Simulation summary

4H-silicon carbide, P replacing Si next to vanadium replacing Si, 4H polytype, charge +1, spin 1/2, on the quasi-cubic site of Si and the quasi-cubic site of Si, about C1 symmetry, nucleus: C with 3 Si at 1.87 to 1.88 Å and 1 V at 1.98 Å, 1.98 Å from the atom with the most spin by r2SCAN on HSE06 geometries (remark: in a test radical the isotropic part was over 25% off the all-electron value) => isotropic ¹³C hyperfine coupling a -16.6 MHz, axial ¹³C hyperfine coupling b (A∥ = a + 2b) 0.93 MHz
cubic diamond (carbon), substitutional Mg impurity next to a substitutional Sn impurity, charge +2, spin 1, about C3v symmetry, nucleus: C with 3 C at 1.50 to 1.51 Å and 1 Sn at 2.01 Å, with the most spin, mean of 3 alike by r2SCAN on HSE06 geometries (remark: probably depends on the cell's size; in a test radical the isotropic part was over 25% off the all-electron value) => isotropic ¹³C hyperfine coupling a 21.4 MHz, axial ¹³C hyperfine coupling b (A∥ = a + 2b) 12.3 MHz
hafnia [Pca2₁], C replacing O next to Ti replacing Hf, charge -1, spin 1/2, on the O site with 3 Hf at a mean 2.10 Å, about C1 symmetry, nucleus: C with 1 Ti at 1.89 Å and 2 Hf at 2.24 to 2.25 Å, part of the defect and with the most spin by r2SCAN on HSE06 geometries (remark: this charge is never the stable one; the electron may be partly the host's own; in a test radical the isotropic part was over 25% off the all-electron value) => isotropic ¹³C hyperfine coupling a 86.6 MHz, axial ¹³C hyperfine coupling b (A∥ = a + 2b) 54.1 MHz